Simulation summary

| Compound | Case | Functional | Remark | Result |
|---|---|---|---|---|
| methylated amorphous SiO2 (a model of SiOCH), with 2.8 Si-CH3 and 1.4 OH per nm², carrying the product of O-H* + Ru(EtCp)(dmpd) → O-Ru(EtCp)* + Hdmpd | reaction Ru(EtCp)* + H2 → RuH* + EtCpH, 1.45 nm² of surface per supercell | HSE06-D3(BJ)//r2SCAN+rVV10 | not checked against measurements; a structure isn't fully relaxed; one patch of a glass that a learned potential made; the precursor's own reaction is doubtful; the slab may have a lower form | overall energy change of reaction from isolated reactants to isolated products 3.78 eV |
| amorphous phase of InGaZnO4 (3 K/ps quench) | In atom (neighbours O at 2.08, 2.22, 2.29, 2.38 and 2.39 Å; H at 1.79 Å; nearest metal Ga at 3.02 Å; 1.79 Å from the defect) at interstitial H (charge -1; as H on metal; nearest metals In at 1.8 Å, Ga at 2.1 Å, Ga at 2.6 Å, Ga at 2.8 Å and Ga at 2.8 Å) | LAK on r2SCAN geometries | such values missed their lab check, which had only other elements; a learned potential made the glass; usually not the lowest form at this charge; includes a lasting rearrangement of the glass | ¹¹⁵In nuclear quadrupole coupling constant (C_Q) -394 MHz; quadrupolar asymmetry 0.44 |
| Si(100)-(2×1), with one H on each dimer atom | etch step (*Si)2SiH2 + H(g) → (*Si)SiH3 + *Si• (H• breaking the Si-Si back bond; once the site has reacted with 1 H2), 1.18 nm² cell | r2SCAN+rVV10 | - | d(Si–H) of the new bond in the product 1.49 Å |
| Ru(0001) with 8.9 F per nm² on its terrace | etch step *RuF3 + *F → RuF4(g) (the Ru is an adatom, and takes F from the terrace), 1.01 nm² cell | transition-state theory on r2SCAN+rVV10 | not checked against measurements; the path was followed in a higher electronic state; the products lie above the transition state | log10(k [s⁻¹]) from the initial minimum at 25 °C 11.4; log10(k [s⁻¹]) from the initial minimum at 250 °C 11.9; log10(k [s⁻¹]) from the initial minimum at 600 °C 12.2 |